Calculated properties

When an excess fluorine atom in a-Ta2N (in one cell, at the highest saddle of the easiest endless path, with nearby atoms Ta 2.08, Ta 2.10, Ta 2.12, N 2.38, Ta 2.54 Å away, without zero-point energy) is calculated with RPBE on rescaled r²SCAN geometries (remark: not checked against measurements; a most stable site has a host atom moved to another place, and a lower one may have been missed; for H in metallic glasses such barriers are mostly above the measured ones; a learned potential made the glass), the E_a,diff is 2.71 eV. We ran r2SCAN meta-GGA on an excess oxygen atom in a-Ta50Si20N30 (in one cell, at the highest saddle of the easiest endless path, with nearby atoms Ta 2.02, Ta 2.17, Ta 2.27 Å away, without zero-point energy) (remark: not checked against measurements; the glass itself settled at a site, which makes this unsure; for H in metallic glasses such barriers are mostly above the measured ones; a learned potential made the glass) and found that its E_a,diff is 1.83 eV.